(0001) NiO2 surface (P6_3mc), outermost layer O, subsurface Ni, from the bulk band edges by HSE => electron affinity 6.94 eV
wurtzite AlN, complex of N-site C and Al-site Be by HSE (remark: Be_Al–C_N(+4) may not be converged) => net spin moment (charge +4) 0 μB
Rh2O3(II)-type In2O3, interstitial H by r2SCAN with HSE06 band edges => transition level above valence band (+1/0) 2.46 eV, transition level below conduction band (+1/0) 0.01 eV
Ag3PdBr8 (R-3m) by r2SCAN+rVV10 => formation energy -0.32 eV per atom